DFT results

At the PBEsol+SOC level, Fe3PbGe2 (P-6m2) shows an electronic DOS in a window of about ±0.2 eV centered on the Fermi energy of 0.936 states/eV per atom, a largest on-site spin moment of 2.091 μB and a highest atom-resolved orbital moment mL in absolute value of 0.059 μB.
According to PBEsol+SOC, CoNiAgIr (Pmm2) (fixed CoNiAgCu cell) has an electronic DOS in a window of about ±0.2 eV centered on the Fermi energy of 1.271 states/eV per atom, a largest on-site spin moment of 1.620 μB and a highest atom-resolved orbital moment mL in absolute value of 0.066 μB.
At the rVV10 level, GaAl3N2As2 (Cm) shows an electronic DOS in a window of about ±0.2 eV centered on the Fermi energy of 0.044 states/eV per atom.
According to MS2, Ca4AuZn (P4/mmm) has an electronic DOS in a window of about ±0.2 eV centered on the Fermi energy of 0.860 states/eV per atom.
According to mBEEF, Nb2GaC MAX phase (P63/mmc) has an electronic DOS in a window of about ±0.2 eV centered on the Fermi energy of 0.420 states/eV per atom.
According to SCAN+rVV10, YPdGa2Al4 (P4/mmm) has an electronic DOS in a window of about ±0.2 eV centered on the Fermi energy of 0.181 states/eV per atom.
At the optB88-vdW level, VMoSe3Te (P3m1) shows an electronic DOS in a window of about ±0.2 eV centered on the Fermi energy of 0.315 states/eV per atom, a spin polarization around the Fermi energy of -57.54 % and a largest on-site spin moment of 0.873 μB.
According to BEEF-vdW, AgCu2GaS4 (I-42m) has an electronic DOS in a window of about ±0.2 eV centered on the Fermi energy of 0.775 states/eV per atom.
At the rSCAN level, hexagonal TiB2 (biaxial ε∥ = -1.2%, (10-10) plane) shows an electronic DOS in a window of about ±0.2 eV centered on the Fermi energy of 0.125 states/eV per atom, a strain energy of 4.585 meV per atom and an average in-plane stress (σxx + σyy)/2 (tensile > 0) of -7.771 GPa.
According to r²SCAN, CaScLi2Ga2 (P-3m1) (biaxial ε∥ = +1.5%, (0001) plane) has an electronic DOS in a window of about ±0.2 eV centered on the Fermi energy of 0.567 states/eV per atom, a strain energy of 3.597 meV per atom and an average in-plane stress (σxx + σyy)/2 (tensile > 0) of 1.658 GPa.
According to HSE06, Sc3As2S (Immm) (at a pressure of 5 GPa) has an electronic DOS in a window of about ±0.2 eV centered on the Fermi energy of 0.216 states/eV per atom.
According to LDA, Y3GeS2 (P-3m1) has an electronic DOS in a window of about ±0.2 eV centered on the Fermi energy of 0.331 states/eV per atom.
At the HSE06 level, PdNiGe (P4/nmm) shows an electronic DOS in a window of about ±0.2 eV centered on the Fermi energy of 0.133 states/eV per atom.
According to LDA+U, Sc4PSb3 (Cmmm) has an electronic DOS in a window of about ±0.2 eV centered on the Fermi energy of 0.205 states/eV per atom.
According to optB86b-vdW, Ta4NbW (C2/m) (biaxial ε∥ = +0.8%, (010) plane) has an electronic DOS in a window of about ±0.2 eV centered on the Fermi energy of 1.179 states/eV per atom.
According to N12, ZnCo2Ga (Fm-3m) has an electronic DOS in a window of about ±0.2 eV centered on the Fermi energy of 0.521 states/eV per atom and a mean magnitude of the group velocity on the Fermi surface of 3.975 10⁵ m/s.
According to PBEsol, Sr3In (P4/mmm) has an electronic DOS in a window of about ±0.2 eV centered on the Fermi energy of 1.023 states/eV per atom, a mean magnitude of the group velocity on the Fermi surface of 3.282 10⁵ m/s, a G_Hill of 10.48 GPa, a Hill Young's modulus EH of 26.35 GPa, an elastic stiffness c11 of 33.03 GPa and an elastic stiffness c12 of 8.89 GPa.
At the LDA level, Ag2CdGeS2Te2 (Fmm2) shows an electronic DOS in a window of about ±0.2 eV centered on the Fermi energy of 0.072 states/eV per atom, a G_Hill of 15.00 GPa, a Hill Young's modulus EH of 41.44 GPa, a Poisson's ratio (Voigt–Reuss–Hill average) of 0.382, an isotropic aggregate VP of 3.685 km/s and a transverse acoustic velocity vT in polycrystalline form of 1.612 km/s.
At the r²SCAN level, Ca3AlN3 (P4/mmm) shows an electronic DOS in a window of about ±0.2 eV centered on the Fermi energy of 0.250 states/eV per atom.
At the PBEsol level, InGa3Sb3As (Cm) shows an electronic DOS in a window of about ±0.2 eV centered on the Fermi energy of 0.043 states/eV per atom.
According to PBEsol, NbNi2 (Immm) has an electronic DOS in a window of about ±0.2 eV centered on the Fermi energy of 0.728 states/eV per atom and a mean magnitude of the group velocity on the Fermi surface of 3.863 10⁵ m/s.
At the revTPSS level, Ta4NiCo (I422) (+1% [001] uniaxial strain) shows an electronic DOS in a window of about ±0.2 eV centered on the Fermi energy of 0.950 states/eV per atom.
At the vdW-DF3-opt2 level, ScZrRhCu (F-43m) (biaxial ε∥ = +2.25%, (001) plane) shows an electronic DOS in a window of about ±0.2 eV centered on the Fermi energy of 0.768 states/eV per atom, a mean magnitude of the group velocity on the Fermi surface of 3.784 10⁵ m/s, a strain energy of 6.937 meV per atom and an average in-plane stress (σxx + σyy)/2 (tensile > 0) of 3.061 GPa.
At the LDA level, WTi2C3 (Amm2) shows an electronic DOS in a window of about ±0.2 eV centered on the Fermi energy of 0.742 states/eV per atom.
At the SCAN+rVV10 level, BaLa3Pd (Pm-3m) (on the lattice of BaSr3Pd) shows an electronic DOS in a window of about ±0.2 eV centered on the Fermi energy of 2.214 states/eV per atom.
According to OFR2, Ti4MgC2P (P-6m2) has an electronic DOS in a window of about ±0.2 eV centered on the Fermi energy of 0.685 states/eV per atom.
At the r²SCAN level, Rh2PdAl (I4/mmm) (fixed Rh2PdSn cell) shows an electronic DOS in a window of about ±0.2 eV centered on the Fermi energy of 1.355 states/eV per atom, a mean magnitude of the group velocity on the Fermi surface of 2.102 10⁵ m/s, a direction-averaged Drude plasma frequency of 3.654 eV, an intraband plasma energy for polarisation parallel to the basal plane of 3.665 eV, a ħω_p,c of 3.634 eV and a product of resistivity and electron mean free path, averaged over directions of 10.33 10⁻¹⁶ Ω m².
At the r²SCAN level, Au3Cu (I4/mmm) (+2.4% biaxial strain in the (100) plane, other dimensions held) shows an electronic DOS in a window of about ±0.2 eV centered on the Fermi energy of 0.278 states/eV per atom, a mean magnitude of the group velocity on the Fermi surface of 11.71 10⁵ m/s, a strain energy of 16.77 meV per atom and an average in-plane stress (σxx + σyy)/2 (tensile > 0) of 6.461 GPa.
According to LDA, MnNi5 (Cmmm) has an electronic DOS in a window of about ±0.2 eV centered on the Fermi energy of 1.132 states/eV per atom, a spin polarization around the Fermi energy of -45.37 % and a largest on-site spin moment of 3.431 μB.
At the LDA (VWN) level, PdAuAgSn (I-4m2) shows an electronic DOS in a window of about ±0.2 eV centered on the Fermi energy of 0.408 states/eV per atom and a mean magnitude of the group velocity on the Fermi surface of 8.178 10⁵ m/s.
At the HSE06 level, Pt5Ag3 (Cmmm) shows an electronic DOS in a window of about ±0.2 eV centered on the Fermi energy of 0.601 states/eV per atom.
At the TPSS level, Pd (Fm-3m) (+0.75% biaxial strain in the (111) plane) shows an electronic DOS in a window of about ±0.2 eV centered on the Fermi energy of 2.225 states/eV per atom, a mean magnitude of the group velocity on the Fermi surface of 2.885 10⁵ m/s, a direction-averaged Drude plasma frequency of 7.230 eV, an intraband plasma energy for polarisation parallel to the basal plane of 7.133 eV, a ħω_p,c of 7.419 eV and a product of resistivity and electron mean free path, averaged over directions of 4.297 10⁻¹⁶ Ω m². Measurements on unstrained Pd (Fm-3m) find a plasma energy of 5.5 eV, a plasma energy of 6.5 eV (crystalline, Drude range up to 0.16 eV, damping 0.16 eV, optical) and a plasma energy of 5.67 eV (from infrared Drude fit, optical).